Calculations on the V_{Cu}^{×} defect in La4CuAu2As8 (No. 1) (Cu-rich) with r²SCAN yield a defect formation energy of 0.6 eV.